DFT results

Crystal & Case & Method & Remark & Result \\
\hline
α-cristobalite SiO2(101) with 4.9 single silanols per nm² & N atom (in a molecule with no bond to the surface; bonded to 2 C and Si; accepting an H bond from O) of intact adsorbed SiMe3(NEt2), coverage 0.61 per nm² & PBEsol ΔSCF on r²SCAN+rVV10 geometries & its lab check passed, but had no case like this & N 1s core-electron binding energy (CEBE) from the adsorbate-free substrate's vacuum level on a scale anchored to one measured line 404.11 eV \\
NH2- and NH-covered beta-phase Si3N4(0001) (6.0 and 6.0 per nm², respectively) & surface N atom (bonded to 2 H and Si, and to Si of the adsorbate; donating 2 H bonds to N; 0.1 Å below the adsorbate-free surface's top heavy atom) beside intact adsorbed Si2Cl6, adsorbed at a surface density of 0.67 × 10¹⁴ per cm² & r²SCAN ΔSCF on r²SCAN+rVV10 geometries & its lab check passed, but had no case like this & N 1s core-electron binding energy (CEBE) from the adsorbate-free substrate's vacuum level on a scale anchored to one measured line 403.23 eV; ΔBE(N 1s) vs. the substrate peak 2.81 eV; initial-state term of ΔEB(N 1s) relative to the substrate line 2.44 eV; final-state term of ΔEB(N 1s) relative to the substrate peak 0.37 eV \\